When Ni2Si (Pnma) is measured, the work function is 4.9 eV.
Task: estimate the RPBE//rev-vdW-DF2 result for dinickel silicide(111) (Pnma) (outer planes as cut: Ni/Si/Si/Ni2 at depths of 0.0/0.6/0.8/1.0 Å, axes: 5.0 × 3.7 × 7.0 Å) (remark: not checked against measurements).
Answer: work function φ 4.53 eV

Q: What does harmonic transition-state theory on optB88-vdW//rev-vdW-DF2 give for the fragmentation of surface-bound AlCp(N(CH₃)₂)2 into Al(N(CH₃)₂)2 and cyclopentadienyl adsorbates on the aluminum/cobalt-terminated (110) facet of CoAl (remark: the same calculation in rev-vdW-DF2 missed its lab check on barriers; the program warned about an electronic state)?
A: The log10 k_fwd (s⁻¹) at 200 °C is 8.8, the log10 k_fwd (s⁻¹) at 300 °C is 9.7 and the log10 k_fwd (s⁻¹) at 400 °C is 10.3.